DFT results

r2SCAN+rVV10 predicts that Al2Si4O10(O2) in P-1 has a r2SCAN-BTE κl ∥ a at 300 K of 26.86 W/(m K), a κph(300 K) parallel to b from the Peierls–Boltzmann equation at the r²SCAN level of 27.53 W/(m K), a c-axis κ_lat at 300 K from first-principles Boltzmann transport (r²SCAN) of 3.12 W/(m K), a phonon mean free path at 50% cumulative lattice thermal conductivity at 300 K (BTE, r2SCAN) of 38.6 nm, a κL (avg., isotopically pure, 300 K, r2SCAN-BTE) of 19.81 W/(m K) and a Γ_4ph/Γ_total of heat-carrying phonons at 300 K (r2SCAN, BTE) of 8.0 %.

HSE06 predicts that the indium gallium nitride InGa2N3 in Cc has a calculated smallest direct band-gap energy Eg,dir of 1.90 eV.